Im-3m K(110) on F-43m AlSb(110); r²SCAN+rVV10 with HSE06 band edges (remark: this method failed a lab check: a barrier's change between two metals on one substrate); n-type SBH 1.05 eV; p-type SBH 0.50 eV
hexagonal CdSe (112̄0) covered by HoHg (100); r²SCAN+rVV10 with HSE06 band edges (remark: this method failed a lab check: a barrier's change between two metals on one substrate; 4f levels left out); n-type SBH -0.36 eV; p-type SBH 1.82 eV
TiAl₃ contact on Ge (110); r²SCAN with HSE06 band edges (remark: this method failed its lab check); n-type SBH 0.47 eV; p-type SBH 0.18 eV
Zn (0001)/ThO₂ (111) interface; r²SCAN+rVV10 with HSE06 band edges; n-type SBH 2.32 eV
Ru (0001)/CdF₂ (110) interface; r²SCAN+rVV10 with HSE06 band edges; n-type SBH 0.75 eV
LaSi₂ contact on Ga₂AsP (001); r²SCAN with HSE06 band edges (remark: this method failed a lab check: a barrier's change between two contacts on one III–V crystal; this method failed a lab check: a barrier's change between two nitrides or other such compounds on Si or Ge); n-type SBH 0.98 eV; p-type SBH 0.82 eV
interface between NiSi(001) and Si(001); hybrid DFT (HSE06) (remark: an idealized interface; the same calculation in r2SCAN failed its lab check); n-type Schottky barrier height 0.90 eV; valence-band Schottky barrier 0.25 eV
Fm-3m LaSe(100) on F-43m SiGe(110); r²SCAN+rVV10 with HSE06 band edges (remark: this method failed a lab check: a barrier's change between two metals on one substrate); n-type SBH 1.01 eV; p-type SBH 0.00 eV
Mg2Cu on 4H-SiC(0001); r²SCAN with HSE06 band edges (remark: this method failed its lab check); n-type SBH 1.59 eV; p-type SBH 1.54 eV
Rh (111)/β-silicon nitride-type Si₃N₄ (0001) interface; r²SCAN+rVV10 with HSE06 band edges; n-type SBH 4.04 eV
ScRh contact on c-BN (001); r²SCAN with HSE06 band edges (remark: this method failed its lab check); n-type SBH 3.23 eV; p-type SBH 2.56 eV
Ni(111) on ZnF2(110) (rutile structure); r²SCAN+rVV10 with HSE06 band edges; n-type SBH 1.32 eV
Ca₅Si₃ contact on Si (001), with segregated Sn; r²SCAN with HSE06 band edges (remark: this method failed its lab check); n-type SBH 0.70 eV; p-type SBH 0.42 eV
R3m NiS(11-20) on P-3m1 CaCd2As2(0001); r²SCAN+rVV10 with HSE06 band edges (remark: this method failed a lab check: a barrier's change between two metals on one substrate); n-type SBH 0.95 eV; p-type SBH -0.04 eV
Te substituting for As at the Pt(001)/GaAs(001) interface, 1.56 x 10^14 cm^-2; hybrid DFT (HSE06) (remark: a lone dopant may differ; an idealized interface; the same calculation in r2SCAN failed its lab check on Si and Ge); n-type Schottky barrier height 0.87 eV; valence-band Schottky barrier 0.48 eV
Pd₂Si contact on AlN (0001); r²SCAN with HSE06 band edges (remark: this method failed its lab check); n-type SBH 2.70 eV; p-type SBH 2.91 eV